First-principles data

With HSE06-D3(BJ)//r2SCAN+rVV10, we obtain for the reaction Si* + SnCl4(g) → [1 Sn in Si's place]* + SiCl4(g) at a top Si atom (originally bonded to 4 O) on amorphous SiO2 presenting 1.4 free OH per nm² (1.45 nm² surface cell) (remark: not checked against measurements; another Si also takes a fifth neighbour, which the equation doesn't show; one patch of a glass that a learned potential made; the site is in a strained three-membered ring; the surface is metastable, as it has a lower form) a conversion reaction energy of 2.30 eV.